Computed values

formula; functional; remark; result
the reaction CNH* → NH* + C* on Al/Sc-terminated Al3Sc(111); harmonic transition-state theory on r2SCAN+rVV10//rev-vdW-DF2; the same calculation in rev-vdW-DF2 missed its lab check on barriers; "log10 of the forward rate constant in s⁻¹ (200 °C) 9.7; log10 of the forward rate constant in s⁻¹ (300 °C) 10.3; log10 of the forward rate constant in s⁻¹ (400 °C) 10.7"
C2H2* + O* -> CHC* + OH* on Mo (110); harmonic transition-state theory on RPBE//rev-vdW-DF2; -; "log10 of the forward rate constant in s⁻¹ (200 °C, per site at unit coverages) -4.8; log10 of the forward rate constant in s⁻¹ (300 °C, per site at unit coverages) -1.7; log10 of the forward rate constant in s⁻¹ (400 °C, per site at unit coverages) 0.5; log10 of the backward rate constant in s⁻¹ (300 °C, per site at unit coverages) 8.0"
elementary step SiCl2F* → SiClF* + Cl* on the Si-terminated (011) surface of IrSi (axes b < a < c); harmonic transition-state theory on rev-vdW-DF2; this method missed its lab check on barriers; "log10 of the forward rate constant in s⁻¹ (200 °C) 12.5; log10 of the forward rate constant in s⁻¹ (300 °C) 12.6; log10 of the forward rate constant in s⁻¹ (400 °C) 12.6; log10 of the backward rate constant in s⁻¹ (300 °C, per site at unit coverages) 7.2"
decomposition of chemisorbed or physisorbed Ti(NH2)Cl3 to surface-bound Ti(NH)Cl3 and H on N/Ti-terminated TiN(100); harmonic transition-state theory on rev-vdW-DF2; this method missed its lab check on barriers; "log10 of the forward rate constant in s⁻¹ (200 °C) -0.3; log10 of the forward rate constant in s⁻¹ (300 °C) 2.0; log10 of the forward rate constant in s⁻¹ (400 °C) 3.6; log10 of the backward rate constant in s⁻¹ (300 °C, per site at unit coverages) 7.9"
the reaction SiFI2* → SiI2* + F* on Ni/Si-terminated NiSi(111); harmonic transition-state theory on optB88-vdW//rev-vdW-DF2; "the same calculation in rev-vdW-DF2 missed its lab check on barriers; no saddle was found on the path"; "log10 of the forward rate constant in s⁻¹ (200 °C) 7.8; log10 of the forward rate constant in s⁻¹ (300 °C) 8.8; log10 of the forward rate constant in s⁻¹ (400 °C) 9.5"
CH3C(C)C(CH)CH2* + O* -> CH3C(C)C(C)CH2* + OH* on Ru (10-15); harmonic transition-state theory on r2SCAN+rVV10//rev-vdW-DF2; the same calculation in rev-vdW-DF2 missed its lab check on barriers; "log10 of the forward rate constant in s⁻¹ (200 °C, per site at unit coverages) -2.8; log10 of the forward rate constant in s⁻¹ (300 °C, per site at unit coverages) 0.0; log10 of the forward rate constant in s⁻¹ (400 °C, per site at unit coverages) 1.9; log10 of the backward rate constant in s⁻¹ (300 °C, per site at unit coverages) -3.5"
AlF* → Al* + F* on Ir(111); harmonic transition-state theory on rev-vdW-DF2; this method missed its lab check on barriers; "log10 of the forward rate constant in s⁻¹ (200 °C) -14.3; log10 of the forward rate constant in s⁻¹ (300 °C) -9.6; log10 of the forward rate constant in s⁻¹ (400 °C) -6.3; log10 of the backward rate constant in s⁻¹ (300 °C, per site at unit coverages) 11.1; log10 of the reaction probability per collision from the gas (300 °C) 0.0"
the reaction Al(N(CH3)2)* + H* → Al* + HN(CH3)2* on Al-terminated θ-CuAl2(001); harmonic transition-state theory on optB88-vdW//rev-vdW-DF2; "the same calculation in rev-vdW-DF2 missed its lab check on barriers; the saddle is only one stage's, and another may be higher; DFT didn't follow the whole path"; "log10 of the forward rate constant in s⁻¹ (200 °C, per site at unit coverages) -0.4; log10 of the forward rate constant in s⁻¹ (300 °C, per site at unit coverages) 2.1; log10 of the forward rate constant in s⁻¹ (400 °C, per site at unit coverages) 3.9; log10 of the backward rate constant in s⁻¹ (300 °C, per site at unit coverages) 3.0"
dissociation of Al(N(CH3)2)3Cl* into Al(N(CH3)2)3* and Cl* on Al/Co-terminated CoAl(110); harmonic transition-state theory on r2SCAN+rVV10//rev-vdW-DF2; "the same calculation in rev-vdW-DF2 missed its lab check on barriers; the slab's lower magnetic state isn't used"; "log10 of the forward rate constant in s⁻¹ (200 °C) 9.1; log10 of the forward rate constant in s⁻¹ (300 °C) 9.9; log10 of the forward rate constant in s⁻¹ (400 °C) 10.4; log10 of the backward rate constant in s⁻¹ (300 °C, per site at unit coverages) 4.3"
decomposition of surface-bound N2O to surface-bound NO and nitrogen adatom on Rh(111); harmonic transition-state theory on r2SCAN+rVV10//rev-vdW-DF2; "the same calculation in rev-vdW-DF2 missed its lab check on barriers; the slab's lower magnetic state isn't used"; "log10 of the forward rate constant in s⁻¹ (200 °C) 11.2; log10 of the forward rate constant in s⁻¹ (300 °C) 11.4; log10 of the forward rate constant in s⁻¹ (400 °C) 11.6; log10 of the backward rate constant in s⁻¹ (300 °C, per site at unit coverages) -6.3; log10 of the reaction probability per collision from the gas (300 °C) 0.0"
Cl loss from SiBr3Cl* to give SiBr3* and Cl* on Si-terminated C49-TiSi2(021) (a axis shortest, b axis longest); harmonic transition-state theory on RPBE//rev-vdW-DF2; the reactant is unbound in this method, so this means little; "log10 of the forward rate constant in s⁻¹ (200 °C) 3.2; log10 of the forward rate constant in s⁻¹ (300 °C) 4.9; log10 of the forward rate constant in s⁻¹ (400 °C) 6.0"
decomposition of surface-bound CH3C(N)NH to surface-bound CH3C(N)N and hydrogen adatom on Co(0001); harmonic transition-state theory on rev-vdW-DF2; this method missed its lab check on barriers; "log10 of the forward rate constant in s⁻¹ (200 °C) 2.6; log10 of the forward rate constant in s⁻¹ (300 °C) 4.4; log10 of the forward rate constant in s⁻¹ (400 °C) 5.7; log10 of the backward rate constant in s⁻¹ (300 °C, per site at unit coverages) 3.4"
*AlHF2 → *AlF2 + *H on RuAl(100) (Al-terminated); harmonic transition-state theory on r2SCAN+rVV10//rev-vdW-DF2; the same calculation in rev-vdW-DF2 missed its lab check on barriers; "log10 of the forward rate constant in s⁻¹ (200 °C) -1.0; log10 of the forward rate constant in s⁻¹ (300 °C) 1.5; log10 of the forward rate constant in s⁻¹ (400 °C) 3.3; log10 of the backward rate constant in s⁻¹ (300 °C, per site at unit coverages) 10.1; log10 of the reaction probability per collision from the gas (300 °C) 0.0"
bond cleavage in NH3* yielding NH2* + H* on ε-TaN(10-11) terminated by N atoms; harmonic transition-state theory on RPBE//rev-vdW-DF2; -; "log10 of the forward rate constant in s⁻¹ (200 °C) 3.7; log10 of the forward rate constant in s⁻¹ (300 °C) 5.2; log10 of the forward rate constant in s⁻¹ (400 °C) 6.2; log10 of the backward rate constant in s⁻¹ (300 °C, per site at unit coverages) -4.0; log10 of the reaction probability per collision from the gas (300 °C) -0.7"
reaction Cu(Cp)* + H* → Cu* + CpH* on Cu(111); harmonic transition-state theory on rev-vdW-DF2; "this method missed its lab check on barriers; only an estimate, as no saddle converged"; "log10 of the forward rate constant in s⁻¹ (200 °C, per site at unit coverages) 0.5; log10 of the forward rate constant in s⁻¹ (300 °C, per site at unit coverages) 2.8; log10 of the forward rate constant in s⁻¹ (400 °C, per site at unit coverages) 4.4; log10 of the backward rate constant in s⁻¹ (300 °C, per site at unit coverages) 8.6"
reaction Ta((CH3)3CN)(N(CH3)2)* → Ta(N(CH3)2)* + (CH3)3CN* on Al-terminated Al3Ta(110); harmonic transition-state theory on rev-vdW-DF2; this method missed its lab check on barriers; "log10 of the forward rate constant in s⁻¹ (200 °C) -5.2; log10 of the forward rate constant in s⁻¹ (300 °C) -2.0; log10 of the forward rate constant in s⁻¹ (400 °C) 0.2; log10 of the backward rate constant in s⁻¹ (300 °C, per site at unit coverages) 6.4"
reaction cyclo[CH2CH2CH2CH2CH2]* → cyclo[CH2CH2CH2CH2CH]* + H* on Mo/N-terminated β-Mo2N(001); harmonic transition-state theory on r2SCAN+rVV10//rev-vdW-DF2; the same calculation in rev-vdW-DF2 missed its lab check on barriers; "log10 of the forward rate constant in s⁻¹ (200 °C) 6.2; log10 of the forward rate constant in s⁻¹ (300 °C) 7.3; log10 of the forward rate constant in s⁻¹ (400 °C) 8.1; log10 of the backward rate constant in s⁻¹ (300 °C, per site at unit coverages) 4.6; log10 of the reaction probability per collision from the gas (300 °C) -2.3"